First-principles data

Calculations on In2ScGa2AlN6 (Cm) (-0.5% uniaxial strain along [001]) with DFT-PBE yield a theoretical band gap of 1.4 eV. With GW (G0W0 from PBE), we obtain for MgCdZnO<sub>3</sub> (P3m1) ((11-20) biaxial strain, ε = +1%) a theoretical band gap of 2.2 eV. Calculations on a two-dimensional crystal of Mg<sub>2</sub>GeBr<sub>6</sub> (at the lattice parameters of Mg<sub>2</sub>SnBr<sub>6</sub>) with HSE06@PBE yield a theoretical band gap of 4.0 eV. With DFT (LDA), we obtain for h-BN (P63/mmc) a theoretical band gap of 3.4 eV. In the lab, it shows a band gap of 6.4 eV (hexagonal, approximate). With vdW-DF-C09, we obtain for Sc<sub>2</sub>Ge<sub>2</sub>S<sub>5</sub> (P-3m1) a theoretical band gap of 0.9 eV. Calculations on Cs<sub>4</sub>HgCdTe<sub>2</sub> (R-3m) ((0001) biaxial strain, ε = +1%) with HSE06@PBE yield a theoretical band gap of 2.3 eV. With DFT-PBEsol, we obtain for TaTiWMo (Pmmn) (+3% uniaxial strain along [100], other dimensions held) a theoretical band gap of 0.0 eV. Calculations on NaSbO<sub>2</sub> (P4mm) ((110) biaxial strain, ε = +2%) with AM05 yield a theoretical band gap of 1.1 eV.